DFT results

Compound, Symmetry, System, Functional, Work function φ [eV]
Ca2Pd3Ge, R-3m, (11-26) surface, DFT-r2SCAN, 3.22
(110)-oriented orthorhombic In1 N2 Zr4 surface, Cmcm, -, DFT-r2SCAN, 3.04
(113̄)-oriented monoclinic Ba2 Pb1 Rh2 surface, C2/c, -, DFT-r2SCAN, 2.59
(221)-oriented Heusler AgAuZn₂ surface, -, -, DFT-r2SCAN, 4.28